[r²SCAN] monoclinic HfO2 (P2_1/c), Y_{Hf}-C_{O} associate, net charge +3, at the O lattice position having 3 Hf atoms 2.04 to 2.14 Å away (remark: such values missed their lab check, which had only other elements): initial-state chemical shift of the hafnium 4f binding energy for one atom 2.5 Å from the centre of the defect, referenced to the perfect lattice = 0.65 eV, initial-state chemical shift of the hafnium 4f binding energy for one atom 2.7 Å from the centre of the defect, referenced to the perfect lattice = 0.68 eV, initial-state chemical shift of the hafnium 4f binding energy for one atom 3.5 Å from the centre of the defect, referenced to the perfect lattice = 0.66 eV, initial-state chemical shift of the hafnium 4f binding energy for one atom 4.4 Å from the centre of the defect, referenced to the perfect lattice = 0.83 eV
[r²SCAN] HfSiO4 (I4_1/amd), Y_{Hf}-F_{O} associate, charge state 0 (remark: such values missed their lab check, which had only other elements): initial-state chemical shift of the hafnium 4f binding energy for one atom 3.0 Å from the centre of the defect, referenced to the perfect lattice = 0.25 eV